Computed values

With MS2, we obtain for ZrTi₂N₃ [I4/mmm] (uniaxial strain ∥ [100]: -4.5%) a DOS near EF (about ±0.2 eV) of 0.361 states/eV per atom. With LDA, we obtain for PtTe [R-3m] a DOS near EF (about ±0.2 eV) of 0.465 states/eV per atom and a ⟨vF⟩ of 8.037 10⁵ m/s. With PBEsol, we obtain for CoAuSn8 [C222] (-1% uniaxial strain along [100]) a DOS near EF (about ±0.2 eV) of 0.390 states/eV per atom, a total energy per atom referenced to zero strain of 0.810 meV per atom and a tension-positive uniaxial stress of -1.016 GPa. Calculations on TaNbN₂ [C2/m] with PBE yield a DOS near EF (about ±0.2 eV) of 0.350 states/eV per atom. Calculations on PdCu₅Sn₂ [Pmm2] with rSCAN yield a DOS near EF (about ±0.2 eV) of 0.293 states/eV per atom. Calculations on MnCoIr [Imma] with r²SCAN (remark: not the ground state) yield a DOS near EF (about ±0.2 eV) of 0.812 states/eV per atom, a degree of spin polarisation around EF of -24.21 % and a largest local spin magnetic moment μ_spin of 3.989 Bohr magnetons. With rSCAN, we obtain for MgMnSc2 [Pmm2] (at 8 GPa) a DOS near EF (about ±0.2 eV) of 0.793 states/eV per atom, a degree of spin polarisation around EF of -17.35 % and a largest local spin magnetic moment μ_spin of 3.292 Bohr magnetons. With PBE, we obtain for δ-AuSn [P63/mmc] (+1% biaxial strain in the (10-10) plane) a DOS near EF (about ±0.2 eV) of 0.328 states/eV per atom and a ⟨vF⟩ of 11.23 10⁵ m/s. Calculations on rock-salt TiN [Fm-3m] (+2.4% biaxial strain in the (001) plane) with revPBE yield a DOS near EF (about ±0.2 eV) of 0.450 states/eV per atom and a ⟨vF⟩ of 6.707 10⁵ m/s. With PBEsol, we obtain for Sc2YN3 [P-3m1] a DOS near EF (about ±0.2 eV) of 0.029 states/eV per atom. With PBEsol, we obtain for AuCuIn2Sn4 [P-3m1] (-2.4% biaxial strain in the (10-10) plane) a DOS near EF (about ±0.2 eV) of 0.361 states/eV per atom, a total energy per atom referenced to zero strain of 5.788 meV per atom and an average in-plane stress (tensile positive) of -1.564 GPa. Calculations on EuFe₂PAs [I4mm] (uniaxial strain ∥ [100]: -0.8%) with r2SCAN+rVV10 (remark: doubtful) yield a DOS near EF (about ±0.2 eV) of 0.835 states/eV per atom and a degree of spin polarisation around EF of 27.59 %. With r2SCAN+rVV10, we obtain for In [I4₁/amd] a DOS near EF (about ±0.2 eV) of 0.518 states/eV per atom and a ⟨vF⟩ of 13.56 10⁵ m/s. Calculations on RuO2 [P42/mnm] (+2.4% biaxial strain in the (001) plane) with r2SCAN+rVV10 yield a DOS near EF (about ±0.2 eV) of 0.579 states/eV per atom. With PBE, we obtain for NbW₂ [Fmmm] a DOS near EF (about ±0.2 eV) of 0.445 states/eV per atom and a ⟨vF⟩ of 8.103 10⁵ m/s. Calculations on LuOs₂Si₂ [I4/mmm] with revTPSS yield a DOS near EF (about ±0.2 eV) of 0.559 states/eV per atom. With SCAN, we obtain for WRu [P6̄m2] a DOS near EF (about ±0.2 eV) of 0.711 states/eV per atom and a ⟨vF⟩ of 5.524 10⁵ m/s. With optB88-vdW, we obtain for AuBr [Fm3̄m] a DOS near EF (about ±0.2 eV) of 0.435 states/eV per atom, a ⟨vF⟩ of 3.693 10⁵ m/s, a G_Hill of 5.77 GPa, a VRH Young's modulus of 16.71 GPa, a stiffness matrix element C11 of 66.40 GPa and a stiffness matrix element C12 of 47.28 GPa. Calculations on TaSnTe₄ [P2/m] with LDA yield a DOS near EF (about ±0.2 eV) of 0.436 states/eV per atom. With PBE, we obtain for a sheet of MoTe2 a DOS near EF (about ±0.2 eV) of 0.183 states/eV per atom. As measured, unstrained PtFe (chemically ordered) has an ordered moment of 2.8 μB (for Fe, neutron diffraction). Calculations on PtFe [P4/mmm] (keeping the NiFe lattice) with BLYP yield a DOS near EF (about ±0.2 eV) of 1.056 states/eV per atom, a ⟨vF⟩ of 3.762 10⁵ m/s, a degree of spin polarisation around EF of 7.48 % and a largest local spin magnetic moment μ_spin of 2.253 Bohr magnetons. With LDA, we obtain for Si₅C₄Ge [R3m] (remark: doubtful) a DOS near EF (about ±0.2 eV) of 0.127 states/eV per atom. With PBEsol, we obtain for Sn [Fm-3m] a DOS near EF (about ±0.2 eV) of 0.530 states/eV per atom and a ⟨vF⟩ of 15.04 10⁵ m/s. With PBE, we obtain for Ti₂P [P6̄2m] a DOS near EF (about ±0.2 eV) of 0.879 states/eV per atom. Calculations on Ti₂WSi₂Ge₄ [C2] (uniaxial strain ∥ [010]: +1.6%) with PBEsol yield a DOS near EF (about ±0.2 eV) of 0.307 states/eV per atom, a total energy per atom referenced to zero strain of 3.213 meV per atom and a tension-positive uniaxial stress of 4.385 GPa. With PBEsol, we obtain for δ′-NbN [P6₃/mmc] a DOS near EF (about ±0.2 eV) of 0.208 states/eV per atom and a ⟨vF⟩ of 4.517 10⁵ m/s. Calculations on MoCr₃ [Cmmm] (uniaxial strain ∥ [010]: +3%) with PBE yield a DOS near EF (about ±0.2 eV) of 0.777 states/eV per atom and a ⟨vF⟩ of 4.640 10⁵ m/s. With r²SCAN, we obtain for CoNi₃Si₄ [Pm] a DOS near EF (about ±0.2 eV) of 0.244 states/eV per atom. Calculations on TiMoCoAl [Pmmm] ((010) biaxial strain, ε = +3%) with PBE yield a DOS near EF (about ±0.2 eV) of 1.158 states/eV per atom, a ⟨vF⟩ of 2.875 10⁵ m/s, a total energy per atom referenced to zero strain of 20.20 meV per atom and an average in-plane stress (tensile positive) of 7.379 GPa. With PBE, we obtain for Co4HfZrNi4 [Cmmm] a DOS near EF (about ±0.2 eV) of 1.004 states/eV per atom, a degree of spin polarisation around EF of -51.50 % and a largest local spin magnetic moment μ_spin of 1.485 Bohr magnetons. Calculations on AgGaSn [I4mm] ((001) biaxial strain, ε = +2%) with r²SCAN yield a DOS near EF (about ±0.2 eV) of 0.382 states/eV per atom. Calculations on MnRhNiSi [F4̄3m] with PBE yield a DOS near EF (about ±0.2 eV) of 0.781 states/eV per atom, a ⟨vF⟩ of 3.566 10⁵ m/s, a degree of spin polarisation around EF of -33.31 % and a largest local spin magnetic moment μ_spin of 3.378 Bohr magnetons.